Calculations on silver(I) bromide (F-43m) with HSEsol yield a net magnetic moment μ of 0.00 μB per atom.
Calculations on Cd1 Cu1 P1 S4 (Pna2_1) with DFT (r2SCAN) yield a cell volume per atom of 20.7 Å^3/atom.
With hybrid DFT (HSE06), we obtain for TlYbF3 (Pm-3m) a cell volume per atom of 19.2 Å^3/atom.
With r2SCAN+rVV10, we obtain for Na2NiCl6 (Fm-3m) a ΔE_f of -1.28 eV/atom.